DFT results

[hybrid DFT (HSE06)] tetragonal ordered AgCl0.5Br0.5 (I-42d), (110)-oriented surface, t_film = 6.4 Å: calculated E_gap = 3.12 eV
[hybrid DFT (HSE06)] rhombohedral GaAl2B2As5 (R3m): calculated E_gap = 1.02 eV
[HISS] cubic BaSrUNiO6 (F-43m): calculated E_gap = 4.26 eV
[vdW-DF] tetragonal PbF3 (I4/mmm): calculated E_gap = 2.25 eV
[DFT (LDA)] monoclinic Co3Si3Ge (Cm): calculated E_gap = 0.00 eV
[DFT-PBEsol] orthorhombic TaNb2W13 (Amm2): calculated E_gap = 0.00 eV
[B3LYP] Cs2NaLiTe2 (P-4m2): calculated E_gap = 3.55 eV
[r2SCAN+rVV10] tetragonal SrNi2Ga2 (I4/mmm), (101)-oriented surface, t_film = 11.5 Å: calculated E_gap = 0.00 eV
[DFT (r2SCAN)] orthorhombic Y3ScBiTe3 (Amm2): calculated E_gap = 0.00 eV
[DFT-PBEsol] Pt2B (Fddd), (010) surface, 8.6 Å film: calculated E_gap = 0.00 eV
[HSE03] Ta2Fe3Co (P63/mmc): calculated E_gap = 0.00 eV
[DFT (r2SCAN)] orthorhombic Ti7Rh (Immm), (010)-oriented surface, t_film = 11.2 Å: calculated E_gap = 0.00 eV